DFT-LDA run on Cs3 O4 Pt1 in I4/mmm, tetragonal, N atom occupying an O lattice site, 1/16 substitution finished: N(E) within ~0.4 eV of EF = 0.883 states/eV per atom
BEEF-vdW run on Mg1 Mn1 Si1(100) surface in P4/nmm, tetragonal, 7.6 Å thick finished: work function = 4.5 eV
HSE06 hybrid DFT run on YTaGe in P4/nmm, (100) surface, 10.0 Å film finished: calculated band gap = 0.0 eV
GAM run on VMo2 in Cmcm, (110) surface, 12.0 Å film (remark: doubtful: it includes the strain energy of another functional's geometry) finished: surface energy per unit area = 4.0 J m-2